B13C3N12 in P-3m1
functional: r²SCANh
calculated smallest direct gap: 2.22 eV
density: 2.17 g/cm^3
energy relative to competing phases: 38 meV per atom

PbCdI₄ in P2₁/c, #14, (012)-oriented surface
functional: r²SCAN+rVV10
γ_surf: 0.18 J/m2

2H-tantalum disulfide in P6₃/mmc, #194
functional: r²SCAN+rVV10
density: 6.96 g/cm^3
energy relative to competing phases: -12 meV per atom
Fermi-level density of states: 0.56 per eV per atom
expt.: density 6.86 g/cm³ (hexagonal)

HfV₂O₆ in C2/m, #12
functional: HSE
cell volume per atom: 13.6 A^3/atom

Ba₂MgTeS₂ in Pnma, #62
functional: r²SCAN+rVV10
bulk modulus: 42 GPa

CdB₄O₇ in Pmn2₁, #31
functional: r²SCAN
bulk modulus: 132 GPa

TlYO₂ in R3̄m, #166
functional: HSE
calculated smallest direct gap: 2.42 eV

LaCoGa in C2/m, #12
functional: r²SCAN
calculated energy band gap: 0.00 eV

Ga4As2O9 in Pmna, N on O's site
functional: the study of a defect (r²SCAN, against HSE06's band edges)
ΔHf of the defect at EF = E_VBM + Eg/2 in its most favorable growth limit: 3.15 eV

Tl₂Ag₇Zn₁₆Al₇Te₃₂ in Cm, #8
functional: HSEsol
calculated band gap with SOC: 1.44 eV
density: 5.74 g/cm^3

ramsdellite TiO2 in Pnma
functional: r²SCAN
formation energy from the elements: -3.27 eV per atom
expt.: TiO2 (phase not stated): formation enthalpy -944 kJ/mol (298 K)

Mg₁₁Ga₁₈S₃₆ in P1, #1
functional: r²SCAN
shear elastic modulus: 20 GPa
E: 49 GPa

NbMn₂Co₄Sb₄ in P4/mmm, #123
functional: r²SCAN
maximum on-site magnetic moment: 4.00 μB
saturation magnetic polarisation Js: 0.63 T
abs(P(EF)): 27 %
energy by which FM order is favored over the best competing order: 30 meV per magnetic atom

Co₂Al₂Ge in P3̄m1, #164, (0001)-oriented surface, NM calculation
functional: r²SCAN
γ_surf: 2.00 J/m2

K₁₆O₇(O₂) in I4/mmm, #139
functional: r²SCAN
formation energy from the elements: -1.13 eV per atom

InZr₂N₂ in P4/nmm, #129
functional: r²SCAN
energy relative to competing phases: 116 meV per atom
Fermi-level density of states: 0.26 per eV per atom